Calculated properties

tetragonal Ni₂KCsF₆ (space group P4/mmm, no. 123); PBE+U; volume: 14 Å³ per atom